DFT results

(111)-oriented FeNi$_{2}$Rh surface (space group P4/mmm, #123), FeNi$_{2}$Rh termination above FeNi$_{2}$Rh
functional: r²SCAN
surface energy: 2.18 J/m2

(130)-oriented Cr$_{3}$C$_{2}$ surface (space group Cmcm, #63), Cr termination above C
functional: r²SCAN
surface energy: 1.96 J/m2